Calculated properties

compound & symmetry & system & theory & remark & result & expt. \\
\hline
triclinic Mg$_{16}$Sn$_8$Ge$_8$P$_{31}$N(1 $\bar{1}$ 0) surface & No. 1 & - & r2SCAN & - & surface energy 0.80 J/m² & - \\
tetragonal Li$_2$CaTiO$_4$ & No. 121 & - & r2SCAN & - & density 3.10 g/cm³; energy above competing phases 25 meV/atom; cohesive energy 5.59 eV/atom & - \\
orthorhombic Sb$_4$Se$_3$S$_3$ & No. 26 & - & r2SCAN & - & electronic permittivity by r2SCAN 13.53 & - \\
TaZn2Ga & P4/mmm & (110) surface & r2SCAN & - & work function 4.17 eV & - \\
orthorhombic CaZn(0 1 0) surface & No. 63 & - & RPBE & - & adsorption energy of N by RPBE -0.68 eV & - \\
rhombohedral Y$_{18}$AgCu$_5$Si$_6$S$_{42}$ & No. 146 & - & r2SCANh & - & magnetic moment 0.00 μB per atom & - \\
orthorhombic Sr$_3$CdIn$_6$Sn$_4$ & No. 71 & - & r2SCAN+rVV10 & - & density 6.40 g/cm³; cohesive energy 3.02 eV/atom; states at Fermi level 0.401 per eV per atom & - \\
triclinic K$_3$Ge(OH)S$_3$·H$_2$O & No. 2 & - & HSE06 & - & calculated band gap 4.39 eV & band gap = 3.7 eV (triclinic) \\
orthorhombic YSc$_2$Mg$_2$(0 2 1) surface & No. 63 & - & r2SCAN & - & work function 3.23 eV & - \\
tetragonal Hg$_4$Te$_3$S & No. 121 & - & r2SCAN+rVV10 & - & density 7.81 g/cm³; energy above competing phases 24 meV/atom; cohesive energy 1.83 eV/atom; states at Fermi level 0.01 per eV per atom & - \\
monoclinic Pb$_3$TiO$_5$ & No. 4 & Sc$_{Ti}$ & the study of a defect (r2SCAN, along one configuration coordinate) & - & width of the defect's emission band at half its height, at 300 K 0.57 eV; defect's Huang-Rhys factor 15.7 & - \\
trigonal InGeTe$_3$ & No. 162 & - & the RPA on parting layers (on PBEsol's orbitals, with r2SCAN+rVV10's spacing and relaxation) & - & exfoliation energy by the RPA 17.0 meV/Å² & - \\
tetragonal LiCuIn$_2$Te$_4$ & No. 82 & - & r2SCAN+rVV10 & - & elongation of the equilibrium shape 1.15; flatness of the equilibrium shape 1; share of the equilibrium shape on its main form of face 47 %; mean surface energy of the equilibrium shape 0.47 J/m²; formation energy of a 5 nm particle -0.415 eV per atom; sphericity of the equilibrium shape 0.93 & - \\
Ti3Ir3Al2 & R3m & (11-20) surface & r2SCAN & - & surface energy 2.22 J/m² & - \\
rhombohedral ScSbO$_3$ & No. 160 & - & r2SCAN+rVV10 & - & formation energy -2.62 eV per atom & - \\
Li4Ni3Ti3Sb2O16 & P1 & - & r2SCAN+U & - & bulk modulus 117 GPa & - \\
hexagonal Nb$_2$Mn$_3$Al(21$\bar{3}$0) surface & No. 194 & - & r2SCAN & - & surface energy 2.32 J/m² & - \\
tetragonal Ca$_2$Eu$_2$In$_2$N(1 0 3) surface & No. 141 & - & r2SCAN & - & surface energy 0.79 J/m² & - \\
monoclinic VS$_5$ & No. 15 & no spin & r2SCAN+rVV10 & - & volume 19.5 Å³ per atom & - \\
alacranite (As$_8$S$_9$) & - & - & G0W0 from r2SCAN, before the exciton & - & calculated band gap by G0W0, before the exciton 2.84 eV & - \\
orthorhombic ZrNbO$_4$F & No. 17 & - & r2SCAN & without LO-TO splitting & highest zone-center phonon 894 cm⁻¹ & - \\
CsInP2S7 & C2 & - & r2SCAN & - & depth of the self-trapped hole's level 1.22 eV; hole self-trapping energy 0.32 eV & - \\
rhombohedral Mg$_3$MoO$_6$ & No. 148 & - & r2SCAN & - & magnetic moment 0.00 μB per atom & - \\
triclinic Sr$_7$Zr$_8$Sb(BO$_3$)$_{16}$ & No. 2 & - & PBEsol & - & formation energy -2.90 eV per atom & - \\
Hg4TeSe3 & Pmn21 & neutral Hg vacancy & r2SCAN+rVV10 & - & change of the net moment by a vacancy 0.00 μB & - \\
tetragonal Nb$_5$S$_2$ & No. 139 & - & rev-vdW-DF2 & - & formation energy -0.61 eV per atom & - \\
monoclinic MgCdZn$_2$S$_4$ & No. 7 & - & a fit to the RPA's screening (on r2SCAN's bands) & - & inverse range of the screening 1.25 Å⁻¹ & - \\
tetragonal FePt$_2$Cu & No. 139 & - & r2SCAN & - & volume 13.7 Å³ per atom & - \\
tetragonal NaCuO & No. 139 & neutral Va$_{O}$ & r2SCAN & - & change of the net moment by a vacancy 0.00 μB & - \\
trigonal HfTiInN(10$\bar{1}$0) surface & No. 164 & - & r2SCAN & - & work function 3.82 eV & - \\
trigonal Mg$_3$Au & No. 165 & - & r2SCAN & - & density 5.63 g/cm³; energy above competing phases -37 meV/atom; cohesive energy 2.57 eV/atom; states at Fermi level 0.28 per eV per atom & - \\
trigonal Ti$_6$O & No. 162 & - & r2SCAN+rVV10 & - & bulk modulus 144 GPa & - \\